Calculated properties

VTiN2 in P4/mmm by PBEsol+SOC (remark: doubtful: it includes the strain energy of another functional's geometry) -> ΔE_mix vs. Fm-3m TiN and Fm-3m VN 9.781 meV per atom
V3TiN4 in Pm-3m by PBEsol+SOC (remark: doubtful: it includes the strain energy of another functional's geometry) -> ΔE_mix vs. Fm-3m TiN and Fm-3m VN 3.913 meV per atom
Ti3VN4 in Pm-3m by PBEsol+SOC (remark: doubtful: it includes the strain energy of another functional's geometry) -> ΔE_mix vs. Fm-3m TiN and Fm-3m VN 15.58 meV per atom